Calculated properties

* K$_{3}$SbSe$_{4}$ (R3c): r2SCAN+rVV10 mean onsite force constant of the potassium atoms 31 N/m, mean onsite force constant of the antimony atoms 244 N/m, mean onsite force constant of the selenium atoms 86 N/m
* Li$_{3}$Zn$_{2}$SbO$_{6}$ (C2/m): r2SCAN mean onsite force constant of the lithium atoms 43 N/m, mean onsite force constant of the zinc atoms 153 N/m, mean onsite force constant of the antimony atoms 619 N/m, mean onsite force constant of the oxygen atoms 188 N/m
* PrInO3 (Pnma): r2SCAN mean onsite force constant of the praseodymium atoms 201 N/m, mean onsite force constant of the indium atoms 280 N/m, mean onsite force constant of the oxygen atoms 157 N/m
* CuAu-ordered In$_{0.5}$Ga$_{0.5}$Sb (P$\bar{4}$m2): r2SCAN+rVV10 mean onsite force constant of the indium atoms 121 N/m, mean onsite force constant of the gallium atoms 114 N/m, mean onsite force constant of the antimony atoms 140 N/m
* Sr$_{2}$CuO$_{2}$Cl$_{2}$ (I4/mmm): r2SCAN mean onsite force constant of the strontium atoms 105 N/m, mean onsite force constant of the copper atoms 191 N/m, mean onsite force constant of the oxygen atoms 130 N/m, mean onsite force constant of the chlorine atoms 56 N/m
* Al$_{4}$GeO$_{8}$ (C2/m): r2SCAN mean onsite force constant of the aluminum atoms 390 N/m, mean onsite force constant of the germanium atoms 456 N/m, mean onsite force constant of the oxygen atoms 307 N/m
* MnOF (C2/m): r2SCAN+U mean onsite force constant of the manganese atoms 328 N/m, mean onsite force constant of the oxygen atoms 242 N/m, mean onsite force constant of the fluorine atoms 108 N/m
* NaSbF$_{4}$ (P2$_{1}$/c): r2SCAN+rVV10 mean onsite force constant of the sodium atoms 55 N/m, mean onsite force constant of the antimony atoms 338 N/m, mean onsite force constant of the fluorine atoms 109 N/m
* Ti$_{3}$SiO (Cmcm): r2SCAN mean onsite force constant of the titanium atoms 200 N/m, mean onsite force constant of the silicon atoms 206 N/m, mean onsite force constant of the oxygen atoms 185 N/m
* MgV$_{2}$O$_{2}$F$_{6}$ (P1): r2SCAN+U mean onsite force constant of the magnesium atoms 195 N/m, mean onsite force constant of the vanadium atoms 521 N/m, mean onsite force constant of the oxygen atoms 268 N/m, mean onsite force constant of the fluorine atoms 136 N/m
* bowieite (Rh$_{2}$S$_{3}$): r2SCAN mean onsite force constant of the rhodium atoms 262 N/m, mean onsite force constant of the sulfur atoms 215 N/m
* Cu$_{2}$CdO$_{4}$ (I4$_{1}$/a): r2SCAN mean onsite force constant of the copper atoms 410 N/m, mean onsite force constant of the cadmium atoms 113 N/m, mean onsite force constant of the oxygen atoms 225 N/m
* half-Heusler ErAuSn: r2SCAN mean onsite force constant of the erbium atoms 133 N/m, mean onsite force constant of the gold atoms 118 N/m, mean onsite force constant of the tin atoms 119 N/m
* BaCaMgP$_{2}$ (Cmc2$_{1}$): r2SCAN+rVV10 mean onsite force constant of the barium atoms 63 N/m, mean onsite force constant of the calcium atoms 85 N/m, mean onsite force constant of the magnesium atoms 97 N/m, mean onsite force constant of the phosphorus atoms 97 N/m
* BaBeF$_{4}$ (Pnma): r2SCAN mean onsite force constant of the barium atoms 99 N/m, mean onsite force constant of the beryllium atoms 313 N/m, mean onsite force constant of the fluorine atoms 130 N/m
* Ca$_{3}$Cr$_{2}$O$_{7}$ (Cmc2$_{1}$): r2SCAN+U mean onsite force constant of the calcium atoms 122 N/m, mean onsite force constant of the chromium atoms 385 N/m, mean onsite force constant of the oxygen atoms 192 N/m